When a vacant Te site in Li$_{8}$N$_{2}$Te (I4$_{1}$md) is calculated with r²SCAN with HSE06 band edges, the charge-state transition level (2+/+) referenced to the VBM is 0.95 eV, the charge-state transition level (2+/+) under the CBM is 2.44 eV, the charge-state transition level (+/0) referenced to the VBM is 1.62 eV, the charge-state transition level (+/0) under the CBM is 1.76 eV, the charge-state transition level (0/-) referenced to the VBM is 2.70 eV and the charge-state transition level (0/-) under the CBM is 0.69 eV.